Computed values

HSE06//r2SCAN+rVV10 run on HCl/4H-SiC(112̄0) at 7.5 HCl nm⁻², from the clean surface, removal of one surface atom as SiCl(g), 1.07 nm² surface cell (remark: not checked against measurements; an upper bound) finished: E_rem, lowest value among the sites found, any ligands sourced from the surface = 8.21 eV